At the r2SCAN level, a (110)-oriented surface of manganese nickel nitride MnNiN₂ (space group I4̄2d) (film 4.5 angstroms in thickness) shows a surface energy of 1.53 J m-2.

At the r2SCAN level, Se at the Br position (5-fold site) in lithium manganese bromide Li₂MnBr₄ (space group Cmmm) (1/16 substitution) shows a lattice parameter along the a axis of 7.792 angstrom, a lattice parameter b of 10.97 angstrom, a unit cell dimension c of 3.870 angstrom, a mean dopant–neighbour distance over the 5 closest atoms of 2.593 angstrom and a volumetric strain based on volume per atom of -0.772 %.

According to r2SCAN, a (110)-oriented surface of Sc₃Cu₂ intermetallic (space group P4/mmm) (film 9.1 angstroms in thickness) has a work function of 3.40 eV.

At the PBEsol level, Hf3TiPt6 (space group Amm2) shows a DOS near E_F (about ±0.4 eV) of 0.523 states/eV per atom and a Hf₂Pt₃–Ti₂Pt₃ mixing energy (I4/mmm endmembers as reference) of 8.101 meV per atom.

At the PET-OMat-S (machine-learned potential) level, Sc4FeRh3 (space group I4/mmm) shows a K_0 of 128 GPa.

At the HSE06 level, a (110)-oriented surface of RuIr₅Ga₄ intermetallic (space group P4/mmm) (film 8.0 angstroms in thickness) shows a work function of 4.95 eV.

At the PBEsol level, a (112̄0)-oriented surface of uranium copper arsenide UCu₂As₂ (space group P3̄m1) (film 8.0 angstroms in thickness) shows a DOS near E_F (about ±0.2 eV) of 1.139 states/eV per atom, a DOS spin polarization near E_F of 98.09 % and a maximum spin magnetic moment on a single atom of 2.106 μB.

At the optB88-vdW level, Ag at the Mg position in magnesium tantalum boride MgTa₃B₈ (space group P6/mmm) (1/4 substitution) (remark: doubtful: it includes the strain energy of another functional's geometry) shows an energy of substitution of 2.33 eV.

According to r2SCAN, ordered Mg₀.₅Zn₀.₅SiO₃ (space group C2/c) has a calculated bandgap energy of 4.73 eV.

At the SevenNet-l3i5 (machine-learned potential) level, a (100)-oriented surface of BaAgSn intermetallic (space group P4/nmm) (film 4.9 angstroms in thickness) shows a surface energy of 0.45 J m-2.

At the r²SCAN+D3(BJ) level, a nanosheet of TaMoS₂Se₂ (space group P2/m) (number of layers: 1) shows a formation energy of -0.90 eV atom⁻¹.

At the PET-OMat-S (machine-learned potential) level, La at the Y position (next to 1 As, 2 P and 3 Te) in Y₈AsP₃Te₄ (space group R3̄m) (1/16 substitution) shows an energy of substitution of -0.08 eV.

At the HSE06 level, a neutral Br monovacancy (next to 1 Cd and 2 V) in a sheet of vanadium cadmium bromide V₂CdBr₆ (periodic cell with 27 atoms) (remark: not the ground state; doubtful) shows an E_vac − E_VBM of 6.57 eV.

According to PBEsol, the (001) surface of Ir2Ni (space group Pnma) (11.8 Å film) has a surface energy of 2.79 J m-2.

At the PBEsol level, a (001)-oriented surface of yttrium iron carbide Y₂FeC₂ (space group C2/m) (film 11.3 angstroms in thickness) shows a work function of 2.47 eV.

According to MS-PBEl, a (110)-oriented surface of MoIr₂Al intermetallic (space group P4/mmm) (film 4.0 angstroms in thickness) (remark: doubtful: it includes the strain energy of another functional's geometry) has a surface energy of 2.93 J m-2.